DFT (PBEsol) gives the (001) facet of Te in Pm-3m, No. 221 (19.2 Å thin film) a density of states within about 0.2 eV of the Fermi level of 0.612 states/eV per atom.
DFT (PBE) predicts that the (111) surface of TaRu3 in Pm-3m (6.7 Å film) has a work function of 4.88 eV.